Simulation summary

tetragonal TaAg8 [I4/mmm, #139], ε_biax = -1.6% in the (001) plane by GGA-PBEsol → near-Fermi-level density of states (DOS, window half-width ≈ 0.2 eV) 0.585 states/eV per atom, energy difference ΔE with respect to the unstrained lattice 1.928 meV atom⁻¹, avg. in-plane stress (+ = tension) -1.209 GPa
tetragonal Cs2CuCl3Br [I4mm, #107] by MACE-MPA-0 (machine-learned potential) → volume 33.9 Å^3/atom